Simulation summary

1. Mg2GeSe4 in #227, at 1.5 GPa: r²SCAN atomic volume 23 Å3/atom
2. Ga2AsPSe6Te2 in #1: GGA-PBEsol atomic volume 27 Å3/atom
3. Cd4ZnSeTe4 in I-4m2, -1.5% biaxial strain in the (001) plane: r²SCAN atomic volume 32 Å3/atom
4. KNaMg2Sn4O10F2 in C2/m: HSE atomic volume 16 Å3/atom
5. TlScF6 in R-3, at 15 GPa: HISS atomic volume 12 Å3/atom
6. BaMg3La2 in #123, -4.5% uniaxial strain along [110]: HISS atomic volume 34 Å3/atom
7. CaSc2PdPt in Cmcm: r2SCAN+rVV10 atomic volume 22 Å3/atom
8. CaInAlF6 in #149: HISS atomic volume 17 Å3/atom
9. Al4PAs2Sb in #111, -1.2% uniaxial strain along [110]: PET-OMat-S (machine-learned potential) atomic volume 24 Å3/atom
10. Cu2In in #63: DFT-LDA atomic volume 14 Å3/atom
11. SrTa2S5O in #8: GGA-PBEsol atomic volume 22 Å3/atom
12. CoCu2In in #123: DFT-LDA atomic volume 13 Å3/atom